DFT results

Fe2Co2N in P4/mmm, -1.2% (001) biaxial strain by LAK -> magnetization M 1.8 Bohr magnetons per atom
molybdenum ditelluride, 2D sheet, +3% uniaxial strain along the shortest lattice vector by DFT (PBE) -> a 3.593 Å, b-axis lattice constant 6.311 Å, mean distance to the closest neighbouring atom 2.764 Å, thickness excluding van der Waals radii 4.138 Å, minimum distance from Te to its nearest neighbors 2.727 Å, maximum distance from Te to its first-shell neighbors 2.846 Å